First-principles data

crystal; symmetry; case; theory; energy relative to the unstrained cell [meV/atom]; mean in-plane stress, positive in tension [GPa]
zinc silicate-III; Pnma, #62; (010)-plane biaxial strain: -1%; DFT (r2SCAN); 0.943; -1.224